compound  case  method  remark  effective coordination number in cation layer 1 (counted from the surface, mean of both faces)  effective coordination number in cation layer 2 (counted from the surface, mean of both faces)  effective coordination number in cation layer 3 (counted from the surface, mean of both faces)  effective coordination number in cation layer 4 (counted from the surface, mean of both faces)
freestanding ZrO2 membrane with (011) faces and 8 cation layers, derived from the monoclinic P21/c polymorph  clean film held at +1.5% biaxial lattice strain  r2SCAN+rVV10  not checked against measurements  5.1  6.4  6.7  6.7